Calculated properties

compound	case	theory	mean lateral stress (at the highest normal stress, tension positive) [GPa]	shear stress on the boundary plane (at the highest normal stress) [GPa]
interstitial H at the Σ5 (310)[001] symmetric tilt grain boundary in bcc Mo	52-site bicrystal (narrowest width 5.2 Å, GBs 13 Å apart) with one H per 0.31 nm² of GB, stretched normal to the GB plane at 0 K with the lateral cell vectors frozen	r²SCAN	14.5	0.5